DFT results

r²SCAN predicts that TiNbPt2 (P4/mmm) (remark: metallic, and in good metals electrons carry most of the heat) has a bulk over shear modulus of 2.13, a longitudinal sound speed of 5.15 km/s, a transverse sound speed of 2.77 km/s, a mean sound speed of 3.09 km/s, a Debye temperature of 367 K and a minimum lattice thermal conductivity of 0.95 W/(m K).

r²SCAN predicts that Sr2ZnGa4Ge3 (P-4m2) has an absorption of a small sphere in water (400 to 700 nm) of 12 μm²/μm³ and an absorption of a small sphere in water (700 to 1350 nm) of 3.7 μm²/μm³.

r²SCAN predicts that Ra2CaOsO6 (Fm-3m) has an interband ε2 (3 eV) of 3.7 and an interband ε2 (5 eV) of 0.69.

r²SCAN gives PdPt3 (I4/mmm) a reflectance (450 nm) of 71 %, a reflectance (550 nm) of 76 %, a reflectance (633 nm) of 78 % and a reflectance (650 nm) of 78 %.

r²SCAN gives Sr2PdMoO6 (C2/m) a gap slope with pressure of 6.1 meV/GPa, a calculated gap slope with log volume of -0.72 eV, a calculated least direct gap slope with log volume of -1.40 eV and a hydrostatic bulk modulus of 117 GPa.

r²SCAN gives Ca6Ga2O (P2_1/c) a states at the Fermi level of 0.45 per eV per atom.

r2SCAN+rVV10 gives Rb2Ge2Se5 (C2/c) a mean electron mass of 0.45 electron masses.

r²SCAN predicts that Mg2MoB6 (P6/mmm) has a mean Bader basin volume (Mg) of 4.6 Å³, a mean Bader basin volume (Mo) of 13.1 Å³ and a mean Bader basin volume (B) of 9.8 Å³.

r²SCAN gives LaMg6Ga2 (P4/mmm) an interband ε2 (0.5 eV) of 61, an interband ε2 (0.75 eV) of 40, an interband ε2 (1 eV) of 51, an interband ε2 (1.25 eV) of 48, an interband ε2 (1.5 eV) of 39 and an interband ε2 (2 eV) of 26.

r2SCAN+rVV10 gives C11H15ClN4 (P21) a field gradient Vzz (Cl) of 0.57 ×10²¹ V/m², a field gradient's asymmetry (Cl) of 0.57, a quadrupole coupling size (Cl) of 1.12 MHz and a highest NQR line (Cl) of 0.588 MHz.

r²SCAN predicts that Hf3Mn2Cu (P4/mmm) has an interband ε2 (0.5 eV) of 70, an interband ε2 (0.75 eV) of 42, an interband ε2 (1 eV) of 26, an interband ε2 (1.25 eV) of 17, an interband ε2 (1.5 eV) of 14 and an interband ε2 (2 eV) of 11.

r²SCAN gives MgPuF6 (Fm-3m) a nearest neighbours (Mg–F) of 1.98 Å and a nearest neighbours (Pu–F) of 2.16 Å.

r2SCAN+U gives Y3Ga3V2O12 (C2/c) a mean Bader charge (Y) of 2.28 e, a mean Bader charge (Ga) of 1.90 e, a mean Bader charge (V) of 1.98 e and a mean Bader charge (O) of -1.37 e.

r²SCAN predicts that SrAsP2 (C2/m) has a colour CIELAB (L*) of 67, a colour CIELAB (a*) of -2, a colour CIELAB (b*) of 0.00 and a colour CIELAB (C*) of 2.

HSE predicts that CeNb2VO8 (Cmmm) has a calculated least direct gap of 0.35 eV.

r²SCAN predicts that Mg4In7Al (P-3m1) has a field gradient Vzz (Al) of -1.59 ×10²¹ V/m², a field gradient's asymmetry (Al) of 0.00, a quadrupole coupling size (Al) of 5.64 MHz and a highest NQR line (Al) of 1.69 MHz.